First-principles data

compound  system  method  remark  result
the aqueous cleavage of the Si-H bond of SiH(SiH3)F-H (a cluster model of silicon) by F⁻  3 further explicit waters, etchant at 1 mol/L, associative path  ωB97M-V/C-PCM//B3LYP-D4  this method missed its lab check  Gibbs energy barrier at 25 °C (largest rise from the reactants or any minimum reached first) 93.1 kJ/mol; log10 of the Eyring rate per bond in s⁻¹ (25 °C, 1 mol/L of etchant) -3.5
the aqueous cleavage of the Si-O bond of Si(OSi(OH)3)2(OH)-OSi(OH)3 (a cluster model of SiO2) by water (helped by H3PO4)  3 further explicit waters, etchant at 1 mol/L, an alternative to the lowest path found, associative path  LC-ωPBE-D3(BJ)/SMD//B3LYP-D4  this method missed its lab check  Gibbs energy barrier at 25 °C (largest rise from the reactants or any minimum reached first) 86.3 kJ/mol
the aqueous cleavage of the Si-H bond of SiH(GeH3)2-H (a cluster model of SiGe) by HF2⁻ with NH4⁺  3 further explicit waters, etchant at 1 mol/L, its parts already together, associative path  LC-ωPBE-D3(BJ)/SMD//B3LYP-D4  this method missed its lab check  Gibbs energy barrier at 25 °C (largest rise from the reactants or any minimum reached first) 85.5 kJ/mol; log10 of the Eyring rate per bond in s⁻¹ (25 °C, 1 mol/L of preassociated etchant) -2.2
NH₄⁺-assisted cleavage by F⁻ of the Si–O bond in a Si(OSiH₃)(OH)₂-OH cluster representing SiO₂ in water  3 additional explicit water molecules, 1 M preassociated etchant, associative pathway  PBE0-D3(BJ)/SMD//B3LYP-D4  this method missed its lab check  Gibbs energy barrier at 25 °C (largest rise from the reactants or any minimum reached first) 56.8 kJ/mol; log10 of the Eyring rate per bond in s⁻¹ (25 °C, 1 mol/L of preassociated etchant) 2.9
cleavage of the Ge–O bond by H₂O₂ (O–O bond retained) in water for the Ge(OH)-OGeOH cluster model of GeO  plus 3 explicit H2O, etchant conc. 1 M, proceeding associatively  ωB97M-V/C-PCM//B3LYP-D4  this method missed its lab check  Gibbs energy barrier at 25 °C (largest rise from the reactants or any minimum reached first, even off the path) 41.7 kJ/mol; log10 of the Eyring rate per bond in s⁻¹ (25 °C, 1 mol/L of etchant) 5.5
aqueous cleavage of the Si-O bond of SiF3-OSO2OH (a cluster model of SiO2 in sulfuric acid) by water (helped by H3PO4)  plus 3 explicit H2O, etchant conc. 1 M, proceeding associatively  r2SCAN-D4/SMD//B3LYP-D4  this method missed its lab check; a lower path may exist  Gibbs energy barrier at 25 °C (largest rise from the reactants or any minimum reached first) 29.7 kJ/mol; log10 of the Eyring rate per bond in s⁻¹ (25 °C, 1 mol/L of etchant) 7.6
SiGe etching by aqueous HF₂⁻ plus NH₄⁺ (cluster Ge(SiH₃)₂(OH)-SiH₃, Ge-Si bond broken)  3 more explicit waters, c(etchant) = 1 mol/L, etchant preassembled, direct reaction with no adduct, alternative to the lowest route found  ωB97M-V/SMD//B3LYP-D4  this method missed its lab check; ωB97M-V's barriers for Ge and SiGe are far above those from measured etch rates  Gibbs energy barrier at 25 °C (largest rise from the reactants or any minimum reached first) 160.9 kJ/mol
SiGe etching by aqueous HF₂⁻ plus NH₄⁺ (cluster SiH(OH)₂-GeH₃, Si-Ge bond broken)  3 additional explicit water molecules, 1 M preassociated etchant, associative pathway  LC-ωPBE-D3(BJ)/SMD//B3LYP-D4  this method missed its lab check; ωB97M-V's barriers for Ge and SiGe are far above those from measured etch rates  Gibbs energy barrier at 25 °C (largest rise from the reactants or any minimum reached first) 67.1 kJ/mol; log10 of the Eyring rate per bond in s⁻¹ (25 °C, 1 mol/L of preassociated etchant) 1.0
aqueous-phase Si–N bond cleavage of Si(SiH₃)₃–NHSiH₃ (Si-rich nitride cluster) by HF₂⁻ ion  plus 3 explicit H2O, etchant conc. 1 M, proceeding associatively  PBE0-D3(BJ)/SMD//B3LYP-D4  this method missed its lab check; ωB97M-V's Si-N barriers are far below those from measured etch rates  Gibbs energy barrier at 25 °C (largest rise from the reactants or any minimum reached first) 55.1 kJ/mol; log10 of the Eyring rate per bond in s⁻¹ (25 °C, 1 mol/L of etchant) 3.1
F⁻-induced cleavage of the Si-C bond of SiF₃-CH₂F in water (cluster model of an as-deposited or plasma-treated low-k film)  3 additional explicit water molecules, 1 M etchant, associative pathway, not the lowest path found  ωB97M-V/SMD//B3LYP-D4  this method missed its lab check; rough, as a constrained structure stands in for a saddle  Gibbs energy barrier at 25 °C (largest rise from the reactants or any minimum reached first) 125.7 kJ/mol
Si-O bond-breaking step in wet etching of low-k SiCOH (modeled by the Si(CH₃)₂(OH)-OSi(OH)₃ cluster) by aqueous HF₂⁻  3 additional explicit H₂O, etchant at 1 mol L⁻¹, alternative pathway (direct, no adduct) rather than the lowest found  ωB97M-V/SMD//B3LYP-D4  this method missed its lab check  Gibbs energy barrier at 25 °C (largest rise from the reactants or any minimum reached first) 79.0 kJ/mol
oxidation of the Si–Si bond in the silicon cluster model SiHF₂-SiH₃ by HO₂⁻ in aqueous solution  3 further explicit waters, etchant at 1 mol/L, a second alternative to the lowest path found, multistep oxidation  ωB97M-V/C-PCM//B3LYP-D4  this method missed its lab check; rough, as a constrained structure stands in for a saddle  Gibbs energy barrier at 25 °C (largest rise from the reactants or any minimum reached first) 39.9 kJ/mol
the aqueous cleavage of the Si-N bond of Si(NH2)3-NH2 (a cluster model of silicon nitride) by acid hydrolysis with H3O⁺  2 further explicit waters, etchant at 1 mol/L, an alternative to the lowest path found, associative path  r2SCAN-D4/SMD//B3LYP-D4  this method missed its lab check; ωB97M-V's Si-N barriers are far below those from measured etch rates  Gibbs energy barrier at 25 °C (largest rise from the reactants or any minimum reached first) 37.9 kJ/mol
solution-phase oxidation by ClO⁻ of the Ge–Si linkage in GeH₂(OH)–SiH₃ (a cluster mimicking SiGe, with water as solvent)  3 more waters included explicitly, 1 mol dm⁻³ etchant, oxidation proceeds stepwise  PBE0-D3(BJ)/SMD//B3LYP-D4  this method missed its lab check; only the oxidant's O transfer was searched, and its Cl transfer may be much faster; ωB97M-V's barriers for Ge and SiGe are far above those from measured etch rates  Gibbs energy barrier at 25 °C (largest rise from the reactants or any minimum reached first) 47.8 kJ/mol; log10 of the Eyring rate per bond in s⁻¹ (25 °C, 1 mol/L of etchant) 4.4
aqueous cleavage of the Ti-N bond of Ti(OH)3-NHTi(OH)3 (a cluster model of the oxidised surface of a nitride of Ti) by HF2⁻ with NH4⁺  3 additional explicit water molecules, 1 M preassociated etchant, incoming ligand binds to the metal first  ωB97M-V/SMD//B3LYP-D4  this method missed its lab check; rough, as its top isn't a saddle; the metal has fewer neighbors than in many solids, so may react far more easily than its film; the metal may hold too few waters; ωB97M-V's barriers on metals are below measured ones; forms with a further bridge, which can be much lower, were left out  Gibbs energy barrier at 25 °C (largest rise from the reactants or any minimum reached first) 23.5 kJ/mol; log10 of the Eyring rate per bond in s⁻¹ (25 °C, 1 mol/L of preassociated etchant) 8.7
aqueous-phase scission of the germanium–oxygen bond in Ge(OH)₃-OGe(OH)₃ (a molecular model for GeO₂) by the F⁻ ion  4 additional explicit water molecules, 1 M etchant, associative pathway, not the lowest path found  PBE0-D3(BJ)/SMD//B3LYP-D4  this method missed its lab check  Gibbs energy barrier at 25 °C (largest rise from the reactants or any minimum reached first) 61.9 kJ/mol
Ge–Ge bond oxidation in GeH₂(GeH₃)-GeH₃ (a germanium cluster model) by Br₂ in aqueous solution  +3 explicit H2O, 1 M etchant, 1-step oxidation  r2SCAN-D4/SMD//B3LYP-D4  this method missed its lab check; ωB97M-V's barriers for Ge and SiGe are far above those from measured etch rates  Gibbs energy barrier at 25 °C (largest rise from the reactants or any minimum reached first) 61.6 kJ/mol; log10 of the Eyring rate per bond in s⁻¹ (25 °C, 1 mol/L of etchant) 2.0
the aqueous cleavage of the Si-Si bond of SiH2-Si on an edge of a ten-atom cage cut from silicon and capped with H, as on a (100) face (a cluster model of silicon) by OH⁻ with N(CH3)4⁺  3 further explicit waters, etchant at 1 mol/L, its parts already together, associative path  PBE0-D3(BJ)/SMD//B3LYP-D4  this method missed its lab check  Gibbs energy barrier at 25 °C (largest rise from the reactants or any minimum reached first) 45.0 kJ/mol; log10 of the Eyring rate per bond in s⁻¹ (25 °C, 1 mol/L of preassociated etchant) 4.9
aqueous reaction SiF₂NH(SiH₂NH)₃ (ring cluster model of silicon nitride) + HF₂⁻ with Si–N cleavage at SiF₂-NH  3 additional explicit water molecules, 1 M etchant, associative pathway, not the lowest path found  PBE0-D3(BJ)/SMD//B3LYP-D4  this method missed its lab check; ωB97M-V's Si-N barriers are far below those from measured etch rates  Gibbs energy barrier at 25 °C (largest rise from the reactants or any minimum reached first) 38.4 kJ/mol
Si etch reaction in which HF₂⁻(aq) accompanied by NH₄⁺(aq) cleaves the Si-Si bond of the model cluster SiF₃-SiH₃  3 additional explicit water molecules, 1 M preassociated etchant, associative pathway  ωB97M-V/C-PCM//B3LYP-D4  this method missed its lab check  Gibbs energy barrier at 25 °C (largest rise from the reactants or any minimum reached first) 67.7 kJ/mol; log10 of the Eyring rate per bond in s⁻¹ (25 °C, 1 mol/L of preassociated etchant) 0.9
the aqueous oxidation of the Si-H bond of SiH2(GeH3)-H (a cluster model of SiGe) by H2O2 with HF  3 further explicit waters, etchant at 1 mol/L, its parts already together, an alternative to the lowest path found, one-step oxidation  PBE0-D3(BJ)/SMD//B3LYP-D4  this method missed its lab check  Gibbs energy barrier at 25 °C (largest rise from the reactants or any minimum reached first) 138.7 kJ/mol
cleavage of the Sc–O bond by HCl in water for the Sc(OH)F(H₂O)-OSc(OH)₂(H₂O) cluster model of Sc₂O₃  3 additional explicit water molecules, 1 M preassociated etchant, incoming ligand binds to the metal first  ωB97M-V/SMD//B3LYP-D4  this method missed its lab check; the metal has fewer neighbors than in many solids, so may react far more easily than its film; the metal may hold too few waters; ωB97M-V's barriers on metals are below measured ones; forms with a further bridge, which can be much lower, were left out  Gibbs energy barrier at 25 °C (largest rise from the reactants or any minimum reached first) 56.0 kJ/mol; log10 of the Eyring rate per bond in s⁻¹ (25 °C, 1 mol/L of preassociated etchant) 3.0
H₃O⁺-assisted Si–C bond cleavage by HF in the low-k organosilicate cluster model Si(OH)₂F-CH₃ in aqueous solution  3 additional explicit water molecules, 1 M preassociated etchant, associative pathway  ωB97M-V/C-PCM//B3LYP-D4  this method missed its lab check  Gibbs energy barrier at 25 °C (largest rise from the reactants or any minimum reached first) 156.8 kJ/mol; log10 of the Eyring rate per bond in s⁻¹ (25 °C, 1 mol/L of preassociated etchant) -14.7
aqueous-phase scission of the silicon–oxygen bond in Si(OSiH₃)(OH)₂-OSiH₃ (a molecular model for SiO₂) by the HF₂⁻ ion  plus 4 explicit H2O, etchant conc. 1 M, proceeding associatively  ωB97M-V/C-PCM//B3LYP-D4  this method missed its lab check  Gibbs energy barrier at 25 °C (largest rise from the reactants or any minimum reached first) 49.2 kJ/mol; log10 of the Eyring rate per bond in s⁻¹ (25 °C, 1 mol/L of etchant) 4.2
cleavage by aqueous HCl of the Zr–N bond in a ZrF₃-NH₂ cluster modeling the oxidized surface of zirconium nitride  3 additional explicit water molecules, 1 M preassociated etchant, incoming ligand binds to the metal first  r2SCAN-D4/SMD//B3LYP-D4  this method missed its lab check; the metal has fewer neighbors than in many solids, so may react far more easily than its film; the metal may hold too few waters; ωB97M-V's barriers on metals are below measured ones  Gibbs energy barrier at 25 °C (largest rise from the reactants or any minimum reached first) 46.7 kJ/mol; log10 of the Eyring rate per bond in s⁻¹ (25 °C, 1 mol/L of preassociated etchant) 4.6
rupture of the silicon–carbon bond of the low-k organosilicate model compound Si(CH₃)(OH)₂-CH₃ by HF in an aqueous medium  3 additional explicit water molecules, 1 M etchant, dissociative pathway  ωB97M-V/C-PCM//B3LYP-D4  this method missed its lab check  Gibbs energy barrier at 25 °C (largest rise from the reactants or any minimum reached first) 168.7 kJ/mol; log10 of the Eyring rate per bond in s⁻¹ (25 °C, 1 mol/L of etchant) -16.8
aqueous hydrolysis of the Si-O bond of SiF₃-OSi(NH₂)₃ (SiON cluster model) assisted by H₃PO₄  plus 3 explicit H2O, etchant conc. 1 M, proceeding associatively  LC-ωPBE-D3(BJ)/SMD//B3LYP-D4  this method missed its lab check; another of the molecules may react from a side branch more easily  Gibbs energy barrier at 25 °C (largest rise from the reactants or any minimum reached first, even off the path) 39.5 kJ/mol; log10 of the Eyring rate per bond in s⁻¹ (25 °C, 1 mol/L of etchant) 5.9
HF-facilitated splitting of the Si–N linkage of Si(NHSiH₃)₃-NH₂ (a molecular model of silicon nitride) by water in aqueous media  3 additional explicit water molecules, 1 M etchant, associative pathway, not the lowest path found  ωB97M-V/SMD//B3LYP-D4  this method missed its lab check; ωB97M-V's Si-N barriers are far below those from measured etch rates  Gibbs energy barrier at 25 °C (largest rise from the reactants or any minimum reached first) 47.1 kJ/mol
cleavage of the Zr–O bond by HF in water for the Zr(OH)₃-OZr(OH)₃ cluster model of ZrO₂  with 2 extra explicit water molecules and 1 M etchant, route where the new group first attaches to the metal  ωB97M-V/C-PCM//B3LYP-D4  this method missed its lab check; the metal has fewer neighbors than in many solids, so may react far more easily than its film; the metal may hold too few waters; ωB97M-V's barriers on metals are below measured ones; forms with a further bridge, which can be much lower, were left out  Gibbs energy barrier at 25 °C (largest rise from the reactants or any minimum reached first) 73.6 kJ/mol; log10 of the Eyring rate per bond in s⁻¹ (25 °C, 1 mol/L of etchant) -0.1
the aqueous oxidation of the Si-As bond of SiH2(OH)-AsH2 (a cluster model of arsenic-doped silicon) by H2O2 with HF  3 further explicit waters, etchant at 1 mol/L, its parts already together, multistep oxidation  PBE0-D3(BJ)/SMD//B3LYP-D4  this method missed its lab check  Gibbs energy barrier at 25 °C (largest rise from the reactants or any minimum reached first) 70.2 kJ/mol; log10 of the Eyring rate per bond in s⁻¹ (25 °C, 1 mol/L of preassociated etchant) 0.5
oxidation of the Si–Ge bond in SiGe (modeled as a SiH(GeH₃)₂-GeH₃ cluster) by H₂O₂ together with F⁻ in aqueous solution  3 additional explicit water molecules, 1 M preassociated etchant, stepwise oxidation  PBE0-D3(BJ)/SMD//B3LYP-D4  this method missed its lab check; ωB97M-V's barriers for Ge and SiGe are far above those from measured etch rates  Gibbs energy barrier at 25 °C (largest rise from the reactants or any minimum reached first) 98.4 kJ/mol; log10 of the Eyring rate per bond in s⁻¹ (25 °C, 1 mol/L of preassociated etchant) -4.4
the aqueous cleavage of the Si-Si bond of SiH(SiH3)2-SiH3 (a cluster model of silicon) by OH⁻  no further explicit waters, etchant at 1 mol/L, associative path  LC-ωPBE-D3(BJ)/SMD//B3LYP-D4  this method missed its lab check; with so few waters the barrier may be far off  Gibbs energy barrier at 25 °C (largest rise from the reactants or any minimum reached first) 36.7 kJ/mol; log10 of the Eyring rate per bond in s⁻¹ (25 °C, 1 mol/L of etchant) 6.4